DFT results

Task: estimate the LDA + Landauer transport result for the Ni-decorated Σ9 (221)[1-10] symmetric tilt grain boundary in fcc Rh (Rh-site substitution, solute areal density 1.15 nm⁻²) (remark: the same calculation in r2SCAN missed its lab check on pure metals' clean boundaries; what a magnetic solute adds depends strongly on the functional; the functionals differ on the solute's moment; may not be converged; its magnetic state is unsure).
Answer: specific resistance for spin-up electrons 0.854 fΩ m² and AR_↓ 0.854 fΩ m²

Q: What does r2SCAN on HSE06 geometries give for Mn<sub>In</sub> in zinc-blende InP (charge -1, spin 5/2, about Td symmetry, nucleus: P with 1 Mn at 2.48 Å and 3 In at 2.54 Å, 2.48 Å from the atom with the most spin, mean of 4 alike)?
A: The Voronoi spin population of the atom is 0.027 electrons.

Task: estimate the HSE06 on r2SCAN geometries result for the recoil ejection of I from the surface of H-terminated Si(100)-(2×1) (initially one H per dimer atom) with 6.8 H atoms per nm² replaced by I (momentum imparted along the outward normal to the topmost atom, I, held to the surface by 1 I-Si bond, 1.18 nm² surface cell at 0 K) (remark: the same calculation in r2SCAN missed its lab check on differences between elements' cohesive energies).
Answer: frozen-geometry removal energy E<sub>rem</sub> of neutral I 2.71 eV

Q: What does PBE0-D3(BJ) on r2SCAN+rVV10 geometries give for the reaction Zn-O + H2 → Zn-H + H-O of one molecule with one Zn-O bond in amorphous InGaZnO4 (at one 1.99 Å bond picked for a low product, with the attacked Zn bonded to 4 O, and the leaving O to 1 Ga, 1 Zn and 1 In at angles of 100° and 116° to the bond) (remark: barely checked against measurements; a learned potential made the glass; other bonds change too; probably about 0.2 eV too low, to judge by coupled cluster on molecules; the search is unsure in glasses with a metal; reducing the cations instead may be far more favourable; includes a lasting rearrangement of the glass)?
A: The E(TS) − E(free molecule) − E(empty glass) is 1.26 eV.

Task: estimate the r2SCAN+rVV10 result for the band of the Si-O stretch of OH bonded to Hf and Si (mixed with the motion of the slab's own bonds; one mode per cell) at the reacting site after the step B-O-H* + Hf(NMe2)4 → B-O-Hf(NMe2)3* + HNMe2 (earlier: BCl3 binds at O-H and loses Cl as HCl, then H2O replaces the grafted group's Cl with OH, releasing HCl (twice)) on (101)-oriented alpha-cristobalite SiO<sub>2</sub> with 4.9 Q3 Si-OH surface sites per nm² (1.6 nm² per periodic cell) (remark: such values missed their lab check in r2SCAN+rVV10; the product may have lower forms).
Answer: harm. freq. 867 1/cm and ω<sub>harm</sub> (D in place of H) 868 1/cm

Q: What does rev-vdW-DF2 give for an ordered monolayer of C6H6O (R-OH → RO* + ½ H2, R = phenyl) on Pt(111) (clean surface) (packing density 4.28 molecules/nm², 2 per supercell)?
A: The mean count of surface attachment bonds is 1.5 per molecule, the mean d(O_mol–Pt_surf) is 2.08 Å and the adsorbate–surface C–Pt bond length is 2.17 Å.

Task: estimate the HSE06 result for Cd on Hf's site in monoclinic HfO2 in P21/c (charge -1, spin 1/2, about C1 symmetry, nucleus: O with 2 Hf at 2.08 to 2.13 Å, 1 O at 2.39 Å and 1 Cd at 2.46 Å, with the most spin) (remark: this charge is never the stable one).
Answer: smallest-magnitude principal value of the ¹⁷O hyperfine tensor 65.2 MHz, intermediate-magnitude principal value of the ¹⁷O hyperfine tensor 67.0 MHz, oxygen-17 hyperfine interaction tensor eigenvalue farthest from zero -264 MHz and core correction A<sub>1c</sub> to the ¹⁷O Fermi-contact hyperfine coupling 94.3 MHz

Task: estimate the r2SCAN on r2SCAN+rVV10 geometries result for one He atom in amorphous LaAlO3 (remark: not checked against measurements; a learned potential made the glass; in some cells the top is approximate, as no saddle converged, or a lower site may be missing).
Answer: overall diffusion barrier along the optimal minimum-energy path (MEP) through the glass, referenced to the lowest-energy site (5-cell median) 0.99 eV

Q: What does TASK on r2SCAN geometries give for germanium (space group Fd-3m) substitutionally doped with vanadium to 6.8×10²⁰ atoms/cm³ (1.56 atomic percent) (periodic dopants in the neutral charge state, undoped r2SCAN lattice vectors, spin-orbit effects omitted, bottom of the conduction band taken at L) (remark: not checked against measurements)?
A: The rigid-band Fermi energy measured downward from the valence band edge of the dopant-free host at matched hole density is 0.361 eV and the N(E<sub>F</sub>) of the undoped host with rigid bands at the same hole concentration is 3.1e+21 per eV per cm³.

Q: What does LDA on r2SCAN+rVV10 geometries give for a polar tetragonal (P4mm) BaTiO<sub>3</sub>(001) slab between the (001) faces of two short-circuited platinum electrodes (17 cation layers, BaO-terminated, -3% biaxial strain, fcc Pt strained to match the film, abrupt interfaces, single domain) (remark: not checked against measurements)?
A: The electric field in the film perpendicular to the interfaces (positive in the polarisation direction) is 0.7 MV/cm.

Q: What does r2SCAN+rVV10 give for polar orthorhombic (Pca21) Hf<sub>0.5</sub>Zr<sub>0.5</sub>O<sub>2</sub> with Al on 6.25% of the cation sites and P on 6.25% of the cation sites (zero stress, one Hf<sub>14</sub>Zr<sub>14</sub>Al<sub>2</sub>P<sub>2</sub>O<sub>64</sub> special quasirandom structure (SQS))?
A: The effective coordination number around Al is 4.7, the d<sub>mean</sub>(Al), bond length is 1.871 Å, the effective coordination number around Hf is 6.4, the d<sub>mean</sub>(Hf), bond length is 2.116 Å, the effective coordination number around Zr is 6.4 and the d<sub>mean</sub>(Zr), bond length is 2.132 Å.

Task: estimate the r2SCAN+rVV10//rev-vdW-DF2 result for dissociation of adsorbed Ir(hfac)(CO)<sub>2</sub> into adsorbed Ir(hfac)(CO) and adsorbed CO on Ir(211) carrying 4.4 preadsorbed Al atoms per nm² (1.82 nm² cell, hfac: hexafluoroacetylacetonate) (remark: the same calculation in rev-vdW-DF2 missed its lab check on clean surfaces' barriers).
Answer: E<sub>TS</sub> relative to the gas-phase reactant -5.94 eV